Computed values

formula, symmetry, system, method, minimum stable charge q_min [e]
ordered Ga0.75Al0.25P, P-43m, "Re_Ga defect, an ordered alloy", r2SCAN with HSE06 band edges, -1